crystal; symmetry; system; theory; remark; result
alpha-quartz SiO2; #154; Zr substituting for Si, charge 0, atom: O with 2 Si at 1.62 to 1.63 Å, 3.4 Å from the defect; r2SCAN; -; "ground-state q_Bader(O) -1.62 e; change in O Bader charge relative to the perfect crystal 0.00 e"
amorphous In-Ga-Zn oxide (In:Ga:Zn = 1:4:1); -; "O atom (bonded to 2 Ga and 1 Zn; 3.60 Å from the defect) at an O vacancy (charge 0; the missing O was bonded to 1 In and 1 Ga; nearest metals Ga at 1.6 Å, In at 1.7 Å, Ga at 2.8 Å, Zn at 3.0 Å and Ga at 3.7 Å)"; r2SCAN; "not checked against measurements; a learned potential made the glass; with the core hole its sign may differ"; "initial-state O 1s core-level shift (CLS) from the mean O binding energy in the defect-free film -0.33 eV; defect-induced initial-state shift in the O 1s binding energy of the same atom 0.10 eV"
oxygen–rubidium neutral-atom pair in isolation; -; lowest potential curve found, separated-atom asymptote set to zero; scalar-relativistic LDA; not checked against measurements; "interaction potential at an internuclear distance of 1.6 Å -0.930 eV; interaction potential at an internuclear distance of 1.8 Å -2.794 eV; interaction potential at an internuclear distance of 2 Å -3.526 eV"
Rh; #225; Sb substituting for Rh at an intrinsic stacking fault (ISF) on (111); RPBE on r2SCAN geometries; not checked against measurements; segregation energy at the site closest to the fault plane (negative = bound) -0.083 eV
the gas-phase reaction Li(tfac) → Li + tfac; -; tfac: trifluoroacetylacetonato; PBE0-D3(BJ); -; "Li-O bond length to the leaving ligand in the reactant 1.781 angstrom; Σ(Wiberg-Mayer bond orders) to the leaving ligand 0.25; QTAIM charge of the leaving ligand in the reactant -0.92 e; vertical bond dissociation energy, electronic energy only 540 kJ mol⁻¹"
the gas-phase ligand exchange GeCl4 + Al(N(CH3)2)3 → GeCl3N(CH3)2 + Al(N(CH3)2)2Cl; -; -; transition-state theory with Eckart tunneling on r2SCAN-D4//ωB97X-D3(BJ); "not checked against measurements; overstated, as the saddle lies below the reactants"; "log10 k_HPL at 100 °C (k in cm³/molecule/s) -15.4; log10 k_HPL at 200 °C (k in cm³/molecule/s) -15.3; log10 k_HPL at 300 °C (k in cm³/molecule/s) -15.3; log10 k_HPL at 400 °C (k in cm³/molecule/s) -15.2"
W; #229; Zn substituting for W at the unstable stacking fault for 1/2[11-1] slip on (112); r2SCAN; -; "QTAIM charge of Zn in the site adjacent to the fault plane -0.14 e; nearest-neighbour distance of Zn at the site closest to the fault plane 2.682 angstrom; QTAIM charge of Zn at a site remote from the fault 0.00 e; nearest-neighbor distance of Zn far from the fault 2.764 angstrom; relaxation volume Ω_rel in the bulk-like region distant from the fault -1.7 Å^3"
the reaction Al(CH3CH(CH2)CH3)I2* → Al(CH3CH(CH2)CH3)I* + I* on Al-terminated θ-CuAl2(001); -; -; RPBE//rev-vdW-DF2; -; "activation energy (Ea) relative to the adsorbed reactant state 0.17 eV; TS energy vs. gas-phase reactant -0.79 eV"